DFT results

When tetragonal Sc<sub>3</sub>AlN<sub>4</sub> in P4/mmm (-1.2% uniaxial strain along [110]) is calculated with PET-OMAD-S+D3(BJ) (machine-learned potential), the volume per atom is 10 Å³ per atom. We ran PBEsol on orthorhombic VSnS<sub>4</sub> in Cmmm (at 3 GPa) and found that its volume per atom is 20 Å³ per atom. We ran MACE-MPA-0 (machine-learned potential) on rhombohedral InScO<sub>3</sub> in R3 and found that its VRH shear modulus G is 64.53 GPa, its modulus of elasticity (Hill average) is 166.0 GPa, its elastic constant C<sub>11</sub> is 269.2 GPa, its elastic constant C<sub>12</sub> is 109.8 GPa, its elastic constant C<sub>13</sub> is 67.88 GPa and its elastic constant C<sub>33</sub> is 175.8 GPa. When tetragonal CaLiNiP<sub>2</sub> in I-4m2 is calculated with PBEsol, the ρ<sub>calc</sub> is 3.847 g/cm3, the ⟨d<sub>NN</sub>⟩ is 2.425 Å, the a-axis length is 3.891 Å, the c lattice constant is 9.557 Å and the average Li-site bond length (4 nearest neighbors) is 2.319 Å. When tetragonal Ba<sub>2</sub>ZrSnO<sub>6</sub> in P4/mmm is calculated with AM05, the volume per atom is 15 Å³ per atom. When ZrO2 in Pbcn is calculated with LDA (remark: doubtful: it includes the strain energy of another functional's geometry), the formation energy from the elements is -3.8 eV per atom. Measurements on ZrO2 (monoclinic, P21/c) find a formation enthalpy of -263.1 kcal/mol, or -3.803 eV/atom (298 K). When trigonal SnSiC<sub>2</sub> in P3m1 (+1.2% biaxial strain in the (0001) plane) is calculated with PBEsol, the electron effective mass m* is 0.37 m_e. We ran PBE+SOC on rock salt MgSe in Fm-3m and found that its volume per atom is 21 Å³ per atom. We ran PBEsol on rutile GeO2 in P42/mnm (-1.6% uniaxial strain along [100]) and found that its electron effective mass m* is 0.22 m_e. When orthorhombic CoNiCuAl<sub>3</sub> in Cmcm (at 3 GPa) is calculated with r²SCAN, the volume per atom is 12 Å³ per atom. When orthorhombic Fe<sub>6</sub>Co<sub>5</sub>Ni in Pmmm is calculated with vdW-DF-cx, the calculated band gap is 0.0 eV. When nevskite (BiSe) is calculated with LDA, the VRH shear modulus G is 25.93 GPa, the modulus of elasticity (Hill average) is 65.84 GPa, the elastic constant C<sub>11</sub> is 92.65 GPa, the elastic constant C<sub>12</sub> is 31.64 GPa, the elastic constant C<sub>13</sub> is 33.49 GPa and the elastic constant C<sub>33</sub> is 57.09 GPa. We ran PET-OMAD-S+D3(BJ) (machine-learned potential) on rhombohedral ScInN<sub>2</sub> in R-3m (+1% biaxial strain in the (0001) plane, other dimensions held) and found that its strain energy is 3.536 meV/atom and its avg. in-plane stress (+ = tension) is 4.753 GPa. We ran LDA on Al5BN3P3 in Cm and found that its volume per atom is 14 Å³ per atom. We ran PBEsol on Ca2ZrTiO6 in P4/mmm and found that its formation energy from the elements is -3.2 eV per atom. When YScGaN3 in P3m1 is calculated with GW (G0W0 from LDA), the calculated band gap is 1.8 eV.